We ran LDA on the (10-10) trigonal NaLi2H3 surface (P-3m1) (13.1 Å thick) (remark: doubtful: it includes the strain energy of another functional's geometry) and found that its surface energy per unit area is 0.89 J/m^2. We ran optB88-vdW on orthorhombic Sn2WCrS8 (Pmm2) and found that its DOS within ~0.4 eV of EF is 0.404 states/eV per atom. We ran PBE0@PBE on neutral interstitial He in orthorhombic potassium zirconate (Pnma) (24-atom simulation cell) and found that its calculated widest DOS gap near the Fermi level EF is 6.231 eV and its calculated energy gap between occupied and unoccupied states is 6.231 eV. We ran r2SCAN+rVV10 on a 2D sheet of rhombohedral chromium trichloride (R-3) (1-layer-thick film) and found that its harmonic mean of the directional hole effective masses is 3.032 mₑ and its largest atomic spin magnetic moment is 2.955 Bohr magnetons. When the (10-10) wurtzite zinc(II) selenide surface (10.3 Å thick) is calculated with WC, the VBM depth below vacuum is 5.69 eV. When ZnSe (phase not stated) is measured, the ionisation energy is 6.82 eV (photothreshold). When the (11-20) trigonal ordered Mg0.5Zn0.5O surface (P3m1) (9.8 Å thick) is calculated with HSE06@PBE, the VBM depth below vacuum is 7.23 eV. When a (11-20) surface slab of SrCd2Sb2 (roughly 9 angstroms thick) is calculated with PBEsol, the E_vac − E_CBM is 3.29 eV. We ran PW91 on B2 MgAu (Pm-3m) and found that its DOS within ~0.4 eV of EF is 0.286 states/eV per atom.